Calculated properties

Q: What does GGA-PBE give for the (001) rock salt NiO surface (8.4 Å film) (remark: not the ground state)?
A: The surface energy per unit area is 0.61 J/m².